DFT results

| Formula | Symmetry | Case | Theory | Remark | Result |
|---|---|---|---|---|---|
| short-circuited Cu(110)/Hf0.5Zr0.5O2(001)/Cu(110) capacitor with a polar Pca2_1 film | - | 8 cation planes thick, ordered alloy, fcc Cu strained to fit the film, abrupt single-domain model, polarization counted from cubic fluorite | PBEsol with a finer k-mesh on r2SCAN+rVV10 geometries | the same calculation in HSE06 missed its lab check | n-type Schottky barrier with polarisation pointing towards the interface 1.99 eV |
| oxygen interstitial close to the amorphous ZrO2/amorphous Al2O3 interface | - | 2.6 Å into the amorphous Al2O3 from interface 2, bonded to 2 Al + 1 O at charge +2, bonded to 3 Al at charge -2 | HISS | one site in one model; the same calculation in HSE06 missed its lab check | effective U for charge state +1 -0.76 eV |
| Al8SbAs7 | F-43m | interstitial O, an ordered alloy | HSE | a lower state may be missing; may be too deep; this method missed its lab check | charge-state transition level (-/2-) referenced to the VBM 0.73 eV; charge-state transition level (-/2-) under the CBM 0.93 eV |
| reaction Al(CH3CH(CH2)CH3)2(EtCp)* → Al(CH3CH(CH2)CH3)(EtCp)* + CH3CH(CH2)CH3* on Al-terminated NiAl(100) | - | - | harmonic transition-state theory on r2SCAN+rVV10//rev-vdW-DF2 | the same calculation in rev-vdW-DF2 missed its lab check on barriers; an adsorbate's ring lies on the surface, and has nearly left its metal; no saddle was found on the path | log10(k_rev/s⁻¹) at 300 °C, per site at unit coverages 7.2 |
| zinc blende GaP | F-43m | (Te_P–V_P) defect complex, charge +1, spin 1/2, about C1 symmetry, nucleus: P with 4 Ga at 2.35 to 2.43 Å, 5.78 Å from the atom with the most spin | r2SCAN on HSE06 geometries | this charge is never the stable one; the isotropic part lacks core polarization | A_iso(³¹P) 123 MHz; b(³¹P) (A∥ = a + 2b) 7.95 MHz |
| wurtzite-type CaO supercell (16 f.u.) with 4 Be substituting for Ca | - | one quasi-random cell, stress-free, space group P1 | r2SCAN+rVV10 | not checked against measurements; the wurtzite cell is probably only metastable; the wurtzite cell's phonons weren't tested | min. lattice const. 3.367 Å; median of the lattice constants a, b and c 3.639 Å; length of the longest cell axis 4.545 Å; formula-unit volume 26.49 Å^3; maximum deviation of the atoms from their ideal crystallographic positions 1.33 Å |
| reactant complex of the gas-phase ligand exchange MoO2(acac)2 + BH3 → MoH(O)2(acac) + BH2OC(CH3)(CHC(CH3)(O)) | - | singlet; acac: acetylacetonate | ωB97M-V//ωB97X-D3(BJ) | not checked against measurements | relative enthalpy at 298 K (vs. separated reactants) -75.3 kJ mol⁻¹ |
| the reaction (CH3)2NNH2* → CH3N(CH2)NH2* + H* on Rh(111) precovered with 1.9 (EtCp) per nm² | - | 1.57 nm² cell | harmonic transition-state theory on rev-vdW-DF2 | this method missed its lab check on clean surfaces' barriers; may be too fast, as any rise to the separated fragments isn't counted | log10 of the forward rate constant in s⁻¹ at 200 °C 6.4; log10 of the forward rate constant in s⁻¹ at 300 °C 7.6; log10 of the forward rate constant in s⁻¹ at 400 °C 8.4 |